Computed values

Calculations on Te at a substitutional site adjacent to a Cl interstitial in Si-I with HSE06 (remark: shallow levels aren't counted) yield an only stable charge of 1 e.
Calculations on Sn at a substitutional site adjacent to a Li interstitial in diamond-cubic Ge [Fd-3m, #227] with HSE06 (remark: shallow levels aren't counted) yield an only stable charge of 1 e.
Calculations on a N-on-O substitution in tetragonal SnO with HSE06 (remark: shallow levels aren't counted) yield an only stable charge of -1 e.
Calculations on a Zn-on-Ga substitution adjacent to a Li interstitial in alpha-GaN with HSE06 (remark: shallow levels aren't counted) yield an only stable charge of 0 e.
With HSE06, we obtain for O on P's site next to Zn on In's site in zinc-blende InP [F-43m] (remark: shallow levels aren't counted) an only stable charge of 0 e.
Calculations on an In-on-Ga substitution adjacent to a Te-on-As substitution in zinc-blende GaAs [F-43m, #216] with HSE06 (remark: shallow levels aren't counted) yield an only stable charge of 1 e.
With HSE06, we obtain for a Si-on-Ga substitution in monoclinic Ga2O3 (remark: shallow levels aren't counted) an only stable charge of 1 e.
Calculations on a Si-on-Zn substitution adjacent to a Si-on-Zn substitution in wurtzite ZnO with HSE06 (remark: Si_Zn–Si_Zn(+4) may not be converged; shallow levels aren't counted) yield an only stable charge of 4 e.
With HSE06, we obtain for a C-on-Si substitution adjacent to a Sb-on-Si substitution in zinc-blende Si0.5Ge0.5 (compositionally ordered alloy) (remark: C_Si–Sb_Si(+1) can rearrange into a lower defect; shallow levels aren't counted) an only stable charge of 1 e.
Calculations on a F-on-O substitution adjacent to a Hf-on-In substitution in InGaZnO4 [P2/m, #10] (compositionally ordered alloy) with HSE06 (remark: shallow levels aren't counted) yield an only stable charge of 2 e.
With HSE06, we obtain for Si on As's site next to Si on B's site in cubic BAs [F-43m] (remark: shallow levels aren't counted) an only stable charge of 0 e.
Calculations on a Se-on-S substitution adjacent to a Ta-on-Mo substitution in 2H-MoS2 [P63/mmc, #194] with HSE06 (remark: shallow levels aren't counted) yield an only stable charge of -1 e.